Computed values

Ir5Au (Cmmm, #65), +2% biaxial strain in (100), no Poisson relaxation / r²SCAN / density of states within about 0.2 eV of the Fermi level: 1.329 states/eV per atom / energy relative to the unstrained cell: 24.82 meV/atom / mean in-plane stress, positive in tension: 12.71 GPa
Ta2NbSiC4 (P3m1, #156) / r²SCAN / density of states within about 0.2 eV of the Fermi level: 0.453 states/eV per atom
Co3Ni4 (I4/mmm, #139), +1.6% uniaxial deformation along [001] / r²SCAN / density of states within about 0.2 eV of the Fermi level: 0.915 states/eV per atom / spin polarisation near the Fermi level: -72.33 % / largest spin moment on one atom: 1.922 μB
MgHfPtZn (P4_2/mmc, #131) / r2SCAN+rVV10 / density of states within about 0.2 eV of the Fermi level: 0.429 states/eV per atom
C49 ZrSi2, under 15 GPa / r²SCAN / density of states within about 0.2 eV of the Fermi level: 0.172 states/eV per atom
ScTaCoSi2 (C2/m, #12) / BEEF-vdW / density of states within about 0.2 eV of the Fermi level: 0.668 states/eV per atom
Sc4P3S (Cmmm, #65), +1.6% biaxial strain in (100), no Poisson relaxation / TM / density of states within about 0.2 eV of the Fermi level: 0.227 states/eV per atom
K2CuAuBr6 (I4/mmm), on the lattice of K2CuAuCl6 / LDA / density of states within about 0.2 eV of the Fermi level: 0.164 states/eV per atom
UIrGa5 (P4/mmm, #123), +0.5% uniaxial deformation along [100] / TM / density of states within about 0.2 eV of the Fermi level: 0.502 states/eV per atom
MgY2 (I4/mmm, #139), +2.25% biaxial strain in (100), no Poisson relaxation / mTASK / density of states within about 0.2 eV of the Fermi level: 0.858 states/eV per atom / mean Fermi velocity: 3.137 10⁵ m/s
211 MAX phase V2AlC, (11-20)-plane biaxial strain: -2.4% / GGA-PBEsol / density of states within about 0.2 eV of the Fermi level: 0.532 states/eV per atom / energy relative to the unstrained cell: 17.74 meV/atom / mean in-plane stress, positive in tension: -10.24 GPa
Nb7Sn (I4/mmm, #139), +2.4% biaxial strain in (110), no Poisson relaxation / r²SCAN / density of states within about 0.2 eV of the Fermi level: 1.183 states/eV per atom / energy relative to the unstrained cell: 23.07 meV/atom / mean in-plane stress, positive in tension: 7.882 GPa